Ga₃NP₂ (space group Imm2, orthorhombic) by r2SCAN meta-GGA → cell parameter a 3.632 Å, b-axis length 10.95 Å, unit-cell edge length c 5.095 Å
YAgSe₂ (space group P2/m, monoclinic) by r2SCAN meta-GGA → bulk modulus B 50 GPa
La₄NS₃Cl₃ (space group P6₃mc, hexagonal), P_N defect, site fraction 1/4 by r2SCAN meta-GGA → cell parameter a 9.569 Å, unit-cell edge length c 7.093 Å, mean dopant–neighbour distance over the 4 closest atoms 2.644 Å, volume change per atom 3.314 %
Fe₃Co₄Pt (space group I4/mmm, tetragonal), Pt_Co× defect, vs. pure elements, 32 atoms/cell by HSE06 hybrid DFT (remark: doubtful: it includes the strain energy of another functional's geometry) → energy of formation -0.01 eV